Computed values

When a (010) slab of Co-Pt-Ni compound Co4Pt3Ni (Immm, no. 71) (9.3 Å film) is calculated with HISS, the theoretical band gap is 0.00 eV. We ran PET-OMat-S (machine-learned potential) on Ir_Co in U-Co-Ga compound UCoGa5 (P4/mmm, no. 123) (1 in 4) and found that its substitution energy E_sub is -0.77 eV. We ran PBEsol on a (100) film of Ti2Pt (about 8 Å thick, with Ag for the outermost Pt) and found that its electron work function is 3.73 eV. We ran MS-PBEl on a (110) slab of Mo-Ir-Al compound MoIr2Al (P4/mmm, no. 123) (6.0 Å film) (remark: doubtful: it includes the strain energy of another functional's geometry) and found that its specific surface energy is 3.04 J m-2. We ran PBEsol on a (001) slab of YCo4Sn2Ge4 (yttrium cobalt tin germanide) (I-42m, no. 121) (4.2 Å film) and found that its electronic DOS in a window of about ±0.2 eV centered on the Fermi energy is 0.705 states/eV per atom. When the Ta-Nb-Cr-Fe compound TaNbCrFe (P4mm, no. 99) is calculated with HSE06, the theoretical band gap is 0.00 eV. When Si substituting for C (site 3 of 3) in TaNb5C6 (P-3m1) (1 in 24) is calculated with PBEsol, the substitution energy E_sub is 2.95 eV. When Vac_Co^{0} (site 3 of 13) in Co-Pd compound Co13Pd (Cm, no. 8) (42-atom cell, Pd-rich) is calculated with HSE06 (remark: doubtful: it includes the strain energy of another functional's geometry), the energy of formation is 0.50 eV. We ran LDA on a nanosheet of NbFe2Te3 (niobium iron telluride) (P21/m, no. 11) (2 layers) and found that its electronic DOS in a window of about ±0.2 eV centered on the Fermi energy is 0.554 states/eV per atom, its spin polarization near E_F is -18.98 % and its largest atomic spin magnetic moment is 2.293 μ_B. When Mo2Ga2C (molybdenum gallium carbide) (P63/mmc, no. 194) is calculated with HISS, the electronic DOS in a window of about ±0.4 eV centered on the Fermi energy is 0.279 states/eV per atom. When Vac_Al^{0} (site 2 of 3) in Nb-Ru-Co-Al compound NbRuCoAl (P4mm, no. 99) (48-atom cell) is calculated with PBEsol (remark: not the ground state), the electronic DOS in a window of about ±0.4 eV centered on the Fermi energy is 0.677 states/eV per atom, the spin polarization near E_F is 1.64 % and the largest atomic spin magnetic moment is 1.373 μ_B. When a (001) slab of Nb-Sn compound NbSn (Cmcm, no. 63) (4.4 Å film) is calculated with HSE06 (remark: doubtful: it includes the strain energy of another functional's geometry), the specific surface energy is 1.66 J m-2. We ran LDA on CoNiCu3Al5 (P4mm) and found that its magnetic moment per atom is 0.05 μ_B/atom. We ran LDA on Co_Al in 211 MAX phase Ta2AlC (1 in 8) and found that its electronic DOS in a window of about ±0.4 eV centered on the Fermi energy is 0.420 states/eV per atom, its spin polarization near E_F is -1.82 %, its net magnetic moment of the simulation cell (spin only) is 0.404 μ_B and its largest atomic spin magnetic moment is 0.357 μ_B. When Mn_In in w-InN (1 in 18) is calculated with r2SCAN, the net magnetic moment of the simulation cell (spin only) is 3.926 μ_B and the largest atomic spin magnetic moment is 3.432 μ_B. We ran WC on the Fe-Ga-Al compound FeGa2Al6 (P-62m, no. 189) and found that its electronic DOS in a window of about ±0.2 eV centered on the Fermi energy is 0.292 states/eV per atom, its spin polarization near E_F is 8.67 % and its largest atomic spin magnetic moment is 0.420 μ_B. When a (100) slab of Rh-Pt-Zn compound RhPt2Zn (I4/mmm, no. 139) (3.8 Å film) is calculated with r2SCAN, the magnetic moment per atom is 0.20 μ_B/atom. We ran HSE06 on a (001) slab of Mo-Al compound Mo5Al3 (I4/mcm, no. 140) (4.4 Å film) and found that its electronic DOS in a window of about ±0.2 eV centered on the Fermi energy is 0.534 states/eV per atom. We ran HSE06 on a (101) slab of NbRu3Ge2 (niobium ruthenium germanide) (P4/mmm, no. 123) (5.7 Å film) (remark: doubtful: it includes the strain energy of another functional's geometry) and found that its specific surface energy is 2.09 J m-2. When the Nb-W compound NbW8 (I4/mmm, no. 139) is calculated with PET-OMat-S (machine-learned potential), the G_VRH is 125.2 GPa, the E_Hill is 326.8 GPa, the C11 is 470.7 GPa, the C12 is 182.2 GPa, the C13 is 182.8 GPa and the C33 is 471.6 GPa. We ran HSE06 on a (100) slab of LaRhNiSnAs (P4/nmm, no. 129) (6.4 Å film) and found that its theoretical band gap is 0.00 eV. When the Hf-Cr-Sn-Pb compound Hf6CrSnPb (P-6, no. 174) is calculated with r2SCAN, the ρ_calc is 12.64 g/cm^3, the mean distance to the closest neighbouring atom is 2.821 angstrom, the cell parameter a is 7.953 angstrom, the lattice constant c is 3.475 angstrom, the average nearest-neighbor distance around Sn (CN = 9) is 3.031 angstrom and the average nearest-neighbor distance around Pb (CN = 9) is 3.085 angstrom. When a neutral Au vacancy in SrAuZn2Sn (I4mm) (25-atom cell, from the pure elements) is calculated with HSE06 (remark: doubtful: it includes the strain energy of another functional's geometry), the energy of formation is 1.25 eV. When a (100) slab of Y5AsSb4 (I4/mmm, no. 139) (8.6 Å film) is calculated with r2SCAN, the mean distance to the closest neighbouring atom is 2.965 angstrom, the separation of the film's two opposite outermost atomic planes is 7.079 angstrom and the shortest interatomic distance is 2.812 angstrom. We ran r2SCAN on a (100) slab of Sc-Zn-Al compound Sc2Zn2Al (P4/mbm, no. 127) (6.7 Å film) and found that its mean distance to the closest neighbouring atom is 2.644 angstrom, its separation of the film's two opposite outermost atomic planes is 5.317 angstrom and its shortest interatomic distance is 2.523 angstrom. When a (10-10) film of Zr3Mn3Ge2Si (about 11 Å thick (on the ordered crystal's own axes), with Ga for the outermost Ge) is calculated with PBEsol+DMFT, the largest persistent d-electron local moment in the paramagnet is 2.718 μ_B and the largest instantaneous d-shell magnetic moment is 3.117 μ_B. We ran r2SCAN on the Nb-Cu compound Nb8Cu (Fmmm, no. 69) and found that its electronic DOS in a window of about ±0.4 eV centered on the Fermi energy is 1.017 states/eV per atom. When P_Te in CrPd5Te (chromium palladium telluride) (P4/mmm, no. 123) (1 in 4) is calculated with r2SCAN+rVV10 (remark: not the ground state), the electronic DOS in a window of about ±0.4 eV centered on the Fermi energy is 0.712 states/eV per atom, the spin polarization near E_F is 62.20 %, the net magnetic moment of the simulation cell (spin only) is 15.56 μ_B and the largest atomic spin magnetic moment is 3.668 μ_B. When a neutral Ti-on-Mg antisite in Mg2TiIn3S8 (R-3m) (28-atom cell) is calculated with r2SCAN+rVV10, the net magnetic moment of the simulation cell (spin only) is 4 μ_B and the largest atomic spin magnetic moment is 1.203 μ_B. When BaIrGe3 (barium iridium germanide) (I4mm, no. 107) is calculated with r2SCAN, the cell parameter a is 4.563 angstrom and the lattice constant c is 10.23 angstrom. We ran HSE06 on P_Ni in monoclinic NiWO4 (1 in 4) (remark: not the ground state) and found that its theoretical largest energy gap near the Fermi level is 1.402 eV, its theoretical occupied-unoccupied gap is 1.402 eV, its net magnetic moment of the simulation cell (spin only) is 5 μ_B and its largest atomic spin magnetic moment is 1.768 μ_B. As measured, undoped NiWO4 (wolframite, P2/c) has a band gap of 2.97 eV. We ran HISS+SOC on K3LaF6 (C2/m) and found that its theoretical band gap is 8.90 eV.